Within HSE06, rhombohedral AuNaBr2 in R-3m, #166 is found to have a theoretical band gap of 4.14 eV.

Within GGA-PBEsol, the (100) surface of RhAg2Zn5 in I4/mmm (9.8 Å film) is found to have a theoretical band gap of 0.00 eV.

A (101)-cut slab of MoSi2 (moly disilicide) (t ≈ 12 Å, outermost Si atoms replaced with Ge) was studied in HSE06, where its theoretical band gap equals 0.00 eV.

Within PBEsol+D3(BJ), the (010) surface of HgZn2Te3 in Cc (13.2 Å film) is found to have a theoretical band gap of 1.25 eV.

Within HSEsol, the (010) surface of Cs2AuCdO in P21/m (9.7 Å film) is found to have a theoretical band gap of 0.75 eV.

cubic RuSr2H6 in Fm-3m, #225 was studied in HISS+SOC, where its theoretical band gap equals 4.24 eV.

monoclinic Sn3Zr2Se10 in C2/m, #12 was studied in HSE12s, where its theoretical band gap equals 1.18 eV.

Within HSE06, the (010) surface of Fe5Ir in Cmmm (17.3 Å film) is found to have a theoretical band gap of 0.00 eV.

The (11-20) face of rhombohedral ordered Ta0.5Nb0.5C in R3m, #160 (4.6 Å thick film) was studied in N12, where its theoretical band gap equals 0.00 eV.

NaCl-type ruthenium monohydride was studied in HISS, where its theoretical band gap equals 0.00 eV.

Within HSEsol, the (100) face of orthorhombic CdMgSSe in Pmn21, #31 (10.4 Å thick film) is found to have a theoretical band gap of 3.00 eV.

Within optPBE-vdW, the (10-10) face of hexagonal Ag3Au2La3 in P-62m, #189 (19.3 Å thick film) is found to have a theoretical band gap of 0.00 eV.